- rock-salt BaTe (space group Fm-3m), +3% biaxial strain in the (110) plane, other dimensions held: GGA-PBEsol elastic strain energy 15.90 meV atom⁻¹, ⟨σ<sub>∥</sub>⟩ (tension positive) 1.957 GPa
- Al<sub>2</sub>NP (space group R3m, rhombohedral), -3.6% biaxial strain in (0001), no Poisson relaxation: SCAN+rVV10 elastic strain energy 35.94 meV atom⁻¹, ⟨σ<sub>∥</sub>⟩ (tension positive) -10.85 GPa
- ordered Si<sub>0.5</sub>Sn<sub>0.5</sub> (space group Imm2, orthorhombic), -1.5% axial strain in the [001] direction: r²SCAN elastic strain energy 1.503 meV atom⁻¹, uniaxial stress (tension positive) -1.115 GPa
- RuAl<sub>2</sub> (space group I4/mmm, tetragonal), +0.75% axial strain in the [001] direction: PET-OMAD-S (machine-learned potential) elastic strain energy 0.467 meV atom⁻¹, uniaxial stress (tension positive) 1.415 GPa